tetragonal Ti4CoBi2 [I4/mcm, tetragonal]; r²SCAN (remark: the magnetic order is undecided); largest site-resolved magnetic moment: 0.40 Bohr magnetons; saturation magnetization: 0.00 T; magnitude of the spin polarisation P at the Fermi energy: 0.00 %; ferromagnetic stabilization energy relative to the lowest competing magnetic order: -4 meV per magnetic atom
orthorhombic perovskite neodymium scandate; r2SCAN+U; shear elastic modulus: 88 GPa; Young's modulus (Y): 227 GPa